solid Cr(C6H6)2, molecular crystal, space group Pa-3, 4 formula units per primitive cell / PBE0-D4//rev-vdW-DF2 (remark: the same calculation in rev-vdW-DF2 missed its lab check on differences between like compounds) / energy of sublimation in the static-lattice approximation: 83.5 kJ mol⁻¹ / Δ_subH at 298 K: 78.7 kJ mol⁻¹ / van der Waals (D4) contribution to the static-lattice sublimation energy: 90.5 kJ mol⁻¹
solid W(C6H9N2O)2O2 (C6H9N2O has SMILES CC(C)([O-])n1cccn1), molecular crystal, space group Cc, 2 formula units per primitive cell, hypothetical packing copied from the Mo analogue / r²SCAN-D4//rev-vdW-DF2 (remark: the same calculation in rev-vdW-DF2 missed its lab check on differences between like compounds) / energy of sublimation in the static-lattice approximation: 158.3 kJ mol⁻¹ / ΔH_sub(298 K) estimated as ΔE_static − 2RT: 153.4 kJ mol⁻¹ / van der Waals (D4) contribution to the static-lattice sublimation energy: 72.5 kJ mol⁻¹
solid Zr(C14H14)Cl2 (C14H14 has SMILES c1c[cH-]c(C2CCC2c2ccc[cH-]2)c1), molecular crystal in the P21/c structure, primitive cell of 4 formula units / PBE0-D4//rev-vdW-DF2 (remark: the same calculation in rev-vdW-DF2 missed its lab check on differences between like compounds) / energy of sublimation in the static-lattice approximation: 111.1 kJ mol⁻¹ / ΔH_sub(298 K) estimated as ΔE_static − 2RT: 106.1 kJ mol⁻¹ / van der Waals (D4) contribution to the static-lattice sublimation energy: 106.6 kJ mol⁻¹
solid Zn(C8H17N2)2 (C8H17N2 has SMILES C=C([N-]N(C)C)C(C)(C)C), molecular crystal, space group P-1, 2 formula units per primitive cell / r²SCAN+rVV10//rev-vdW-DF2 (remark: the same calculation in rev-vdW-DF2 missed its lab check on differences between like compounds) / energy of sublimation in the static-lattice approximation: 126.4 kJ mol⁻¹ / ΔH_sub(298 K) estimated as ΔE_static − 2RT: 121.5 kJ mol⁻¹
solid Ga(C6H15Sb)(tBu)3 (C6H15Sb has SMILES C[CH2][Sb]([CH2]C)[CH2]C), molecular crystal in the P21/c structure, primitive cell of 4 formula units / r²SCAN+rVV10//rev-vdW-DF2 (remark: the same calculation in rev-vdW-DF2 missed its lab check on differences between like compounds) / energy of sublimation in the static-lattice approximation: 131.8 kJ mol⁻¹ / ΔH_sub(298 K) estimated as ΔE_static − 2RT: 126.9 kJ mol⁻¹
solid Ti(C8H14NO2)2(OiPr)2 (C8H14NO2 has SMILES CCN(CC)C(=O)C=C(C)[O-]), hypothetical molecular crystal isostructural with its zirconium counterpart, space group P21/c, 4 formula units per primitive cell / r²SCAN-D4//rev-vdW-DF2 (remark: the same calculation in rev-vdW-DF2 missed its lab check on differences between like compounds) / energy of sublimation in the static-lattice approximation: 156.4 kJ mol⁻¹ / ΔH_sub(298 K) estimated as ΔE_static − 2RT: 151.4 kJ mol⁻¹ / van der Waals (D4) contribution to the static-lattice sublimation energy: 97.9 kJ mol⁻¹
solid Co(C9H15O2)3 (C9H15O2 has SMILES CCCCC(C(C)=O)=C(C)[O-]), molecular crystal in the P-1 structure, primitive cell of 2 formula units / PBE0-D4//rev-vdW-DF2 (remark: the same calculation in rev-vdW-DF2 missed its lab check on differences between like compounds) / energy of sublimation in the static-lattice approximation: 168.9 kJ mol⁻¹ / Δ_subH at 298 K: 164.4 kJ mol⁻¹ / van der Waals (D4) contribution to the static-lattice sublimation energy: 193.4 kJ mol⁻¹
sublimation Al3(OMe)3Cl6(s) → Al3(OMe)3Cl6(g), molecular crystal in the P21/c structure, primitive cell of 4 formula units / r²SCAN-D4//rev-vdW-DF2 (remark: the same calculation in rev-vdW-DF2 missed its lab check on differences between like compounds) / energy of sublimation in the static-lattice approximation: 111.7 kJ mol⁻¹ / Δ_subH at 298 K: 105.8 kJ mol⁻¹ / van der Waals (D4) contribution to the static-lattice sublimation energy: 58.8 kJ mol⁻¹
solid-state Ru(C5H5)(CO)2Cl, molecular crystal in the P21/c structure, primitive cell of 4 formula units / r²SCAN-D4//rev-vdW-DF2 (remark: the same calculation in rev-vdW-DF2 missed its lab check on differences between like compounds) / energy of sublimation in the static-lattice approximation: 96.3 kJ mol⁻¹ / Δ_subH at 298 K: 90.8 kJ mol⁻¹ / van der Waals (D4) contribution to the static-lattice sublimation energy: 42.0 kJ mol⁻¹
solid C8H20Sb2 (SMILES C[CH2][Sb]([CH2]C)[Sb]([CH2]C)[CH2]C), molecular crystal in the P-1 structure, primitive cell of 2 formula units / rev-vdW-DF2 (remark: this method missed its lab check on differences between like compounds; the crystal's bond lengths may be wrong, to judge by measurements; this functional's sublimation energies depend on the pseudopotentials) / energy of sublimation in the static-lattice approximation: 113.3 kJ mol⁻¹ / Δ_subH at 298 K: 109.7 kJ mol⁻¹ / crystal dissociation energy into unrelaxed monomers: 122.2 kJ mol⁻¹ / intramolecular energy change on going from the crystal conformation to the relaxed gas-phase conformation: -8.9 kJ mol⁻¹
solid Ir(cod)(C5H5), hypothetical molecular crystal isostructural with its cobalt counterpart, space group P21/c, 4 formula units per primitive cell / rev-vdW-DF2 (remark: this method missed its lab check on differences between like compounds; this functional's sublimation energies depend on the pseudopotentials) / energy of sublimation in the static-lattice approximation: 105.6 kJ mol⁻¹ / ΔH_sub(298 K) estimated as ΔE_static − 2RT: 100.7 kJ mol⁻¹ / crystal dissociation energy into unrelaxed monomers: 106.8 kJ mol⁻¹ / intramolecular energy change on going from the crystal conformation to the relaxed gas-phase conformation: -1.2 kJ mol⁻¹
sublimation Al2(C5H9O2)2(Et)4(s) → Al2(C5H9O2)2(Et)4(g) (C5H9O2 has SMILES [O-]CC1CCCO1), molecular crystal in the P21/c structure, primitive cell of 4 formula units / r²SCAN-D4//rev-vdW-DF2 (remark: the same calculation in rev-vdW-DF2 missed its lab check on differences between like compounds) / energy of sublimation in the static-lattice approximation: 138.3 kJ mol⁻¹ / ΔH_sub(298 K) estimated as ΔE_static − 2RT: 133.3 kJ mol⁻¹ / van der Waals (D4) contribution to the static-lattice sublimation energy: 83.0 kJ mol⁻¹
solid Ti(C11H19O4)2(NEt2)2 (C11H19O4 has SMILES CC(C)(C)OC(=O)C=C([O-])OC(C)(C)C), molecular crystal, sp. gr. P-1, Z_prim = 4, one ordered configuration of the disordered crystal / rev-vdW-DF2 (remark: this method missed its lab check on differences between like compounds; this functional's sublimation energies depend on the pseudopotentials) / energy of sublimation in the static-lattice approximation: 158.9 kJ mol⁻¹ / ΔH_sub(298 K) estimated as ΔE_static − 2RT: 154.0 kJ mol⁻¹ / crystal dissociation energy into unrelaxed monomers: 171.1 kJ mol⁻¹ / intramolecular energy change on going from the crystal conformation to the relaxed gas-phase conformation: -12.1 kJ mol⁻¹
sublimation Ga2(C8H15N2)2(Me)4(s) → Ga2(C8H15N2)2(Me)4(g) (C8H15N2 has SMILES CC(C)(C)N=C1CCC[N-]1), hypothetical molecular crystal isostructural with its aluminum counterpart, space group P21/c, 4 formula units per primitive cell / r²SCAN+rVV10//rev-vdW-DF2 (remark: the same calculation in rev-vdW-DF2 missed its lab check on differences between like compounds) / energy of sublimation in the static-lattice approximation: 148.3 kJ mol⁻¹ / ΔH_sub(298 K) estimated as ΔE_static − 2RT: 143.4 kJ mol⁻¹
solid Ti(hmds)2Cl2, molecular crystal, space group P212121, 4 formula units per primitive cell / r²SCAN+rVV10//rev-vdW-DF2 (remark: the same calculation in rev-vdW-DF2 missed its lab check on differences between like compounds) / energy of sublimation in the static-lattice approximation: 119.4 kJ mol⁻¹ / ΔH_sub(298 K) estimated as ΔE_static − 2RT: 114.5 kJ mol⁻¹
the sublimation 1/3 Os3(CO)12(s) → OsC4O4(g), molecular crystal, space group P21/c, 4 formula units per primitive cell / rev-vdW-DF2 (remark: this method missed its lab check on differences between like compounds; this functional's sublimation energies depend on the pseudopotentials) / energy of sublimation in the static-lattice approximation: 186.7 kJ mol⁻¹ / Δ_subH at 298 K: 180.5 kJ mol⁻¹